According to r2SCAN, the 57Fe Mössbauer spectrum of Ti6MnFe5 [Cmmm] has a mean IS (rel. to alpha-iron) of -0.28 mm/s.